Calculated properties

layered LiNiO2 (R-3m), +3.6% equibiaxial strain in (0001), other strain components zero
functional: DFT-PBEsol
DOS within ~0.2 eV of EF: 0.563 states/eV per atom
average vF: 1.551 10⁵ m/s
spin polarization near the Fermi level: 99.73 %
maximum local spin moment: 0.737 μB
E(ε) − E(0): 23.36 meV atom⁻¹
⟨σ∥⟩ (tension positive): 12.30 GPa

trigonal Te, at 4.5 gigapascals
functional: PBE+D3(BJ)
calculated band-gap energy: 0.0 eV
expt.: Te (P3121) at ambient pressure: band gap 0.33 eV (0 K)

Pb3ZrTi2O9 (Cmmm)
functional: DFT-PBEsol
conduction-band effective mass: 0.69 m0

RuNiGeSi (Pm)
functional: DFT-PBEsol
volume: 13 Å^3/atom